DFT results

* o-Hf0.5Zr0.5O2(100) on a-SiO2, O vacancy (charge +2; 2.1 Å into the amorphous SiO2 from the interface; nearest its centre are Si at 2.1 Å, Si at 2.1 Å and O at 2.2 Å) in a stack: PBEsol on HSE06 geometries (remark: atoms' shifts narrowly missed their lab check; one small model of the interface; the alloy is an ordered stand-in; includes a wider rearrangement of the stack) initial-state O 1s binding-energy shift caused by the defect (one atom 2.5 Å from the defect's centre, the higher in value of 2 sorts there) 2.11 eV, initial-state O 1s binding-energy shift caused by the defect (one atom 2.9 Å from the defect's centre) 2.04 eV, initial-state O 1s binding-energy shift caused by the defect (one atom 3.7 Å from the defect's centre) 0.39 eV, initial-state Zr 3d binding-energy shift caused by the defect (one atom 3.8 Å from the defect's centre) 0.65 eV, initial-state Si 2p binding-energy shift caused by the defect (one atom 4.0 Å from the defect's centre) 1.24 eV, initial-state Si 2p binding-energy shift caused by the defect (one atom 4.1 Å from the defect's centre) 1.09 eV
* amorphous InGaO_x (In/Ga = 1/5), O atom (bonded to 1 In and 2 Ga; 2.67 Å from the defect) at an O vacancy (charge 0; the missing O was bonded to 4 Ga; nearest metals Ga at 1.3 Å, Ga at 1.6 Å, Ga at 2.3 Å, Ga at 2.3 Å and Ga at 3.4 Å): r2SCAN meta-GGA (remark: not checked against measurements; a learned potential made the glass; with the core hole its sign may differ) initial-state O 1s binding-energy shift (relative to its element's mean in the defect-free film) -0.47 eV, initial-state O 1s binding-energy shift (relative to the same atom without the defect) 0.24 eV
* a free-standing (100) film of 6 cation layers cut from polar orthorhombic (Pca21) HfO2, polar axis c, bare: HSE06 on r2SCAN+rVV10 geometries (remark: not checked against measurements; the k-mesh can miss a band edge) ionisation energy (mean of both faces) 8.39 eV, electron affinity (mean of both faces) 2.97 eV, calculated band gap (counting any surface states) 5.42 eV
* CH2NH adsorbed on Si-terminated ZrSi2(021) (axes c < a < b): r2SCAN+rVV10//rev-vdW-DF2 (remark: the same calculation in rev-vdW-DF2 missed its lab check on binding energies) harmonic free energy of adsorption at 10 Pa (200 °C) -0.78 eV, harmonic free energy of adsorption at 10 Pa (300 °C) -0.50 eV, harmonic free energy of adsorption at 10 Pa (400 °C) -0.23 eV
* chlorine-passivated Si0.5Ge0.5(100)-2×1 surface with a single Cl bonded to every dimer atom, etch step (*Ge)2(*SiCl)GeCl + Cl2(g) → (*Ge)2GeCl2 + *SiCl2 (Cl2 breaking the Ge-Si dimer bond), reacting Ge initially bonded to Cl (2.16 Å), Ge (2.44 Å), Ge (2.45 Å) and Si (2.47 Å), breaking the 2.47 Å bond, cell area 1.22 nm²: r2SCAN+rVV10 (remark: not checked against measurements; one random arrangement of the alloy) adsorption energy before reaction (negative if bound) -0.20 eV, reaction energy (from the separated reactants to the product) -1.75 eV, reaction energy (from the separated reactants to the product, at the best site found) -1.84 eV
* α-Al2O3, C in an interstitial position (C_i), net spin moment: 0 μB for charge +4, 1 μB for charge +3, metastable defect configuration for charge +3: HSE06 + one-dimensional multiphonon theory (remark: the same atoms are lower as another defect; an unsure charge correction; from an extrapolated curve; near or past the s-wave limit, so it only shows fast capture; such values missed their lab check badly, and real capture can be far faster) direct multiphonon capture cross-section at 300 K (electron capture at charge +4) 1.5e-12 cm², direct multiphonon capture cross-section at 150 K (electron capture at charge +4) 2.4e-12 cm², direct multiphonon capture cross-section at 450 K (electron capture at charge +4) 1.2e-12 cm², direct multiphonon capture coefficient at 300 K (electron capture at charge +4) 2.7e-05 cm³/s, activation energy of the capture cross-section near 300 K (electron capture at charge +4) -0.02 eV
* gas-phase dissociation Ru(allyl)I⁺ → Ru(allyl) + I⁺: ωB97M-V//ωB97X-D3(BJ) (remark: not checked against measurements; includes a large, rough spin-orbit shift; a ground state's spin is unsure) dissociation energy at 0 K 5.37 eV
* cubic Mo3Si (#223), substitutional O (O_Si) in the off-centre configuration: r2SCAN + defect scattering theory (remark: not checked against measurements) residual resistivity in the dilute limit 16.7 μΩ cm per at.%
* amorphous In-Ga-Zn oxide (In:Ga:Zn = 10:1:1), In atom (bonded to 5 O; 3.93 Å from the defect) at interstitial H (charge -1; as a hydroxyl; nearest metals Zn at 2.5 Å, In at 2.6 Å, In at 2.6 Å, In at 3.0 Å and In at 3.3 Å): r2SCAN meta-GGA (remark: such values missed their lab check, which had only other elements; a learned potential made the glass; it may ionize in a larger cell; metals trap two of the electrons, and in HSE06 such forms are almost never as stable as charge +1) quadrupole coupling C_Q of ¹¹⁵In 138 MHz, field-gradient asymmetry η 0.60
* Mo(110), with half a layer of O in threefold hollows (2×1), O atom (bonded to H and O, and to Mo of the surface; donating an H bond to O) of intact adsorbed H2O2, coverage 0.89 per nm²: PBEsol ΔSCF on r2SCAN+rVV10 geometries (remark: at best metastable, as a reacted form is lower) core-level O 1s binding energy (from the Fermi level, calibrated to one measured line) 533.09 eV
* interstitial C in a stack of monoclinic HfO2(010) between TiN(001) electrodes, 2.1 Å from the electrode's outer plane at interface 1, 9.4×10¹³ per cm²: HSE06 hybrid DFT (remark: one site in one model; the defect moves or rebonds away from this site; includes another atom's leaving its site) number of Bader electrons that the electrode gains from the defect -1.65, Bader charge of the C atom -1.82 e
* F-terminated wurtzite ZnO(10-10) with 11.9 F/nm², ligand transfer F* + Hacac → acac* + HF, which hands acac to a top Zn atom (originally bonded to 4 F and 1 O), 1.34 nm² supercell: r2SCAN+rVV10 (remark: the surface is metastable, as it has a lower form) length of the new O-Zn bond in the product 1.94 Å